Task: estimate the HSE06 result for Mn3CdSe2Te2 [R3m, No. 160] (remark: not the ground state; doubtful).
Answer: calculated band gap 0.91 eV